Crystal  Space group  Functional  Result
ScPuO3  Pnma  r2SCAN+U  calculated bandgap energy 1.67 eV
orthorhombic LaInSnGe  Pmmm  r2SCAN meta-GGA  magnitude of CQ(Ge) 68.2 MHz; max. NQR freq. (Ge) 11.3 MHz
orthorhombic Y2AgGe3  Fmmm  r2SCAN meta-GGA  volume-normalized absorption cross section of a small nanosphere in water (400–700 nm) 14 μm²/μm³; volume-normalized absorption cross section of a small nanosphere in water (700–1350 nm) 4.5 μm²/μm³
hexagonal K2Se2  P-62m  r2SCAN+rVV10  atomic volume 33.8 Å³/atom
rhombohedral CaNi2RuGa4  R-3m  r2SCAN meta-GGA  imaginary part of the interband dielectric function at 0.5 eV 26; imaginary part of the interband dielectric function at 0.75 eV 33; imaginary part of the interband dielectric function at 1 eV 16; imaginary part of the interband dielectric function at 1.25 eV 18; imaginary part of the interband dielectric function at 1.5 eV 27; imaginary part of the interband dielectric function at 2 eV 17
α-BeI2  Ibam  r2SCAN+rVV10  calculated logarithmic volume derivative of the minimum direct bandgap 4.09 eV; bulk modulus (K) 9.8 GPa
orthorhombic LaZn3Ge  Cmcm  r2SCAN meta-GGA  density of states at the Fermi energy 0.30 per eV per atom
monoclinic Zr5TaRh6  C2/m  r2SCAN meta-GGA  density of states at the Fermi energy 0.45 per eV per atom